{"compound": "SrVTeO6", "space_group": "P312", "method": "DFT (r2SCAN)", "shear modulus [GPa]": 44, "E-modulus [GPa]": 117}